DFT results

Compound  Case  Method  Remark  E$_{TS}$ − E$_{gas}$ for permeation (TS: highest point of the easiest path through the glass, gas: free-gas reference state) [eV]  Activation energy for diffusion, from the most stable site to the top of the easiest path through the glass [eV]
compacted amorphous SiO$_2$  one CH4 molecule, in the ring of 9 Si and 9 O forming one cell's limiting constriction, whose centre lies 2.17 Å from the nearest atom of the undistorted network, shortest contact 2.05 Å for H···O  rev-vdW-DF2 on r2SCAN+rVV10 geometries  not checked against measurements; the glass is a bond-switching model  2.69  2.46